Computed values

TM run on BaCuZn₂ (Cmcm, No. 63), uniaxial [100] strain of +1.5%, laterally clamped finished: DOS near E_F (about ±0.2 eV) = 0.527 states/eV per atom